First-principles data

Compound  Space group  Case  Functional  Result
trigonal MoPbSe₄  P3m1  -  LDA  atomic volume 22.5 Å³/atom
Hf2TiIrSi4  Pm  -1.5% uniaxial strain along [010]  rSCAN  electronic DOS in a window of about ±0.2 eV centered on the Fermi energy 0.393 states/eV per atom